When D022 NbNi3 (at T = 600 K) is calculated with r2SCAN, the frequency below which heat is carried (50%) is 141 cm-1 and the frequency below which heat is carried (90%) is 206 cm-1. We ran r²SCAN with spin–orbit coupling on ordered GeSe0.5S0.5 (space group Pmc21, No. 26) (remark: The undoped crystal's own electrons and holes change the coefficient by 10 μV/K or more up to 10¹⁸ per cm³ at 900 K, and the second set's often at heavier doping and lower temperature too. Those values hang on the gap, and on giving electrons and holes the same relaxation time. r2SCAN usually makes a gap too narrow. HSE06 gives these bands a gap of 1.51 eV) and found that its undoped Seebeck coefficient (600 K) is -553 μV/K and its undoped Seebeck coefficient (900 K) is -369 μV/K.